First-principles data

rhombohedral barium hafnium phosphide BaHfP2 (10-14) in No. 166
functional: r2SCAN meta-GGA
work function: 3.40 eV

Ca5Si3 in I4/mcm, (112) surface
functional: r2SCAN meta-GGA
work function: 2.26 eV

rhombohedral Y-Ru-Ir compound Y2RuIr3 (02-21) in No. 166
functional: r2SCAN meta-GGA
work function: 3.84 eV

rhombohedral iron zirconium bromide FeZr6Br12 (02-21) in No. 148
functional: r2SCAN+rVV10
work function: 3.59 eV